First-principles data

Calculations on buetschliite (CaK<sub>2</sub>C<sub>2</sub>O<sub>6</sub>) ((0001) plane strained biaxially by +3%, remaining dimensions unchanged) with PBEsol+D3 yield an effective mass of electrons of 0.76 m_0.